Calculated properties

Q: What does B2GP-PLYP-D3(BJ)//ωB97X-D3(BJ) give for gaseous MnBr (name: manganese monobromide) (remark: the quintet is spin-contaminated, so the true gap may differ much)?
A: The electronic energy of the S = 2 state relative to the S = 3 state is 0.52 eV.